Calculated properties

[r²SCAN] Cu2ZnGeTe4 [I-4], Co substituting for Zn, 1 in 4: cell spin magnetic moment = 3 μB, highest spin magnetic moment among all atomic sites = 2.203 μB
[r²SCAN] MnO5Se2 [#15], V(Mn) (q = 0) center, supercell size: 32 atoms: cell spin magnetic moment = 13 μB, highest spin magnetic moment among all atomic sites = 4.316 μB
[AM05] Cd5S2Se3 [Cm], Al substituting for Cd (site 4 of 5), 1 in 15 (remark: doubtful: the moment doesn't fit the electron count, so bands are partly filled on this k-mesh): cell spin magnetic moment = 0.552 μB, highest spin magnetic moment among all atomic sites = 0.033 μB
[AM05] FrH2Na [#129], V(Na) (q = 0) center, supercell size: 32 atoms (remark: doubtful: the moment doesn't fit the electron count, so bands are partly filled on this k-mesh): cell spin magnetic moment = 0.656 μB, highest spin magnetic moment among all atomic sites = 0.026 μB
[r²SCAN+D3(BJ)] ReCl2Br2 [Immm], S substituting for Cl, 1 in 12: cell spin magnetic moment = 1 μB, highest spin magnetic moment among all atomic sites = 1.198 μB
[BEEF-vdW] Cd5S4Se2Zn [#25], V(Cd) (q = 0) center (next to 3 S and 1 Se), supercell size: 24 atoms (remark: doubtful: the moment doesn't fit the electron count, so bands are partly filled on this k-mesh): cell spin magnetic moment = 1.399 μB, highest spin magnetic moment among all atomic sites = 0.230 μB
[AM05+U] pyrite-type palladium pernitride, vanadium substituting for palladium, 1-in-16 replacement (remark: doubtful): cell spin magnetic moment = 3.067 μB
[BEEF-vdW] NbTeBr3 [P2/c], neutral Cu interstitial, 40-atom cell (remark: doubtful: the moment doesn't fit the electron count, so bands are partly filled on this k-mesh): cell spin magnetic moment = 0.765 μB, highest spin magnetic moment among all atomic sites = 0.421 μB
[PBEsol] AgRhF4 [P21/c], neutral Ag-on-Rh antisite, 24-atom cell (remark: doubtful: the moment doesn't fit the electron count, so bands are partly filled on this k-mesh): cell spin magnetic moment = 0.750 μB, highest spin magnetic moment among all atomic sites = 0.124 μB
[PBEsol] alpha-PbO2-type titanium dioxide, Re(Ti) center, 1-in-8 replacement: cell spin magnetic moment = 3 μB, highest spin magnetic moment among all atomic sites = 1.310 μB
[r²SCAN+rVV10] niobium oxide arsenate [#85], Hf(Nb) center, 1-in-4 replacement: cell spin magnetic moment = 1 μB, highest spin magnetic moment among all atomic sites = 0.631 μB
[PBEsol+SOC] scheelite-type zirconium silicate, Ir(Si) center, Ir doping level: 12.5% (remark: doubtful): cell spin magnetic moment = 0.444 μB, highest spin magnetic moment among all atomic sites = 0.255 μB, highest atom-resolved orbital moment mL in absolute value = 0.149 μB